DFT results

Within PET-MAD-S 1.6 (machine-learned potential), TlNaTiF6 (space group F-43m) is found to have a compression modulus of 33 GPa.
Within WC, rhombohedral Ti$_{4}$C$_{3}$N (space group R$\bar{3}$m) is found to have a density of states N(E) averaged over approximately E$_{F}$ ± 0.2 eV of 0.208 states/eV per atom.
Within GGA-PBEsol, InGa2AlP4 (space group Cm) (+1.5% shear strain between [010] and [001]) is found to have a mean NN distance of 2.376 Å, a shortest center-to-vertex distance in the Al coordination polyhedron of 2.340 Å and a maximum first-shell bond length around aluminum of 2.411 Å.
Within GGA-PBE, tetragonal TiRb$_{3}$F$_{7}$ (space group P4/mbm) (-1% [100] uniaxial strain) (remark: doubtful: the differences between the cells may be largely numerical noise or rounding) is found to have a direction-averaged hole mass m$_{h}$ (harmonic mean) of 5.001 mₑ.
Within LDA, CuAu-ordered GaInP$_{2}$ is found to have a C$_{33}$ of 120.3 GPa, a C$_{44}$ of 55.07 GPa, a polycrystalline Poisson's ratio ν (Hill average) of 0.272, an empirically estimated Vickers hardness of 6.443 GPa, a longitudinal wave velocity of the polycrystalline aggregate of 5.435 km/s and a polycrystalline transverse sound velocity of 3.043 km/s.
BiAlO3 (space group R-3c) was studied in PBE+D3(BJ) (remark: doubtful: it includes the strain energy of another functional's geometry), where its E$_{form}$ equals -2.2 eV/atom.
monoclinic SiGeN$_{2}$O (space group Cc) (-1% [100] uniaxial strain) was studied in GGA-PBE, where its maximum first-shell bond length around germanium equals 1.846 Å and its average lateral strain equals 0.141 %.
ZrMoS4 (space group P2/m) was studied in rVV10, where its magnetic moment per atom equals 0.1 μB per atom.
cubic In$_{3}$AlN$_{4}$ (space group Pm$\bar{3}$m) (lattice fixed to that of ScIn$_{3}$N$_{4}$) was studied in GGA-PBE, where its modulus of rigidity (Hill average) equals 88.78 GPa, its Young's modulus (Voigt–Reuss–Hill average) equals 218.8 GPa, its C$_{11}$ equals 202.8 GPa, its C$_{12}$ equals 103.0 GPa, its C$_{44}$ equals 130.4 GPa and its polycrystalline Poisson's ratio ν (Hill average) equals 0.232.
Within LDA, tetragonal Ni$_{2}$B (space group I4/mcm) (biaxially strained by -1% in the (110) plane) is found to have a density of states N(E) averaged over approximately E$_{F}$ ± 0.2 eV of 0.623 states/eV per atom.
monoclinic Zn$_{5}$SeTe$_{4}$ (space group C2/m) was studied in revPBE, where its density of states N(E) averaged over approximately E$_{F}$ ± 0.2 eV equals 0.315 states/eV per atom.
rhombohedral In$_{2}$NSb (space group R3m) (+1.5% [11$\bar{2}$0] uniaxial strain, lateral dimensions fixed) was studied in r²SCAN, where its mean NN distance equals 2.354 Å, its shortest center-to-vertex distance in the Sb coordination polyhedron equals 2.766 Å and its maximum first-shell bond length around antimony equals 2.940 Å.